Computed values

InRhIrTi (No. 119) was studied in PBEsol, where its B0 equals 216 GPa.
Re2NiO8 (No. 164) (+3% equibiaxial strain in (0001)) was studied in rVV10, where its max. atomic spin moment ms equals 1.639 μB, its strain-induced change in total energy equals 7.329 meV per atom and its average in-plane stress (tensile positive) equals 2.487 GPa.
Within HSE06, InGa2Bi3 (I-4m2) is found to have a density of states within about 0.2 eV of the Fermi energy of 0.038 states/eV per atom.
Cd3MgOTe3 (No. 6) was studied in r2SCAN, where its avg. NN distance at the O site (4 neighbors) equals 2.305 Å.
Within LDA, ordered Sc0.4In0.2Al0.4N (No. 166) (-1.2% equibiaxial strain in (0001)) is found to have a calculated smallest valence-to-conduction band gap at the same k-point of 1.482 eV.
AlPd2Nb (No. 123) was studied in MS-B86bl, where its V/N equals 15.0 Å3/atom.
Within LDA, TlCaSeCl (No. 160) is found to have a formation energy from the elements of -1.62 eV per atom.
SnNiIn (No. 216) was studied in HSEsol, where its V/N equals 18.8 Å3/atom.
ordered Ge0.625Sn0.375 (No. 160) was studied in HSE06, where its V/N equals 27.4 Å3/atom.
Within HISS, ZnNiRuZr (No. 47) is found to have a calculated VBM–CBM gap of 0.00 eV.
NiCu3La6 (No. 38) (under uniaxial strain of -0.5% in the [010] direction) was studied in HSE06, where its V/N equals 27.3 Å3/atom.
Within PBEsol, Ga5HfSc2 (No. 107) (remark: without LO-TO splitting) is found to have a maximum zone-center phonon frequency (no LO-TO splitting) of 270 cm⁻¹.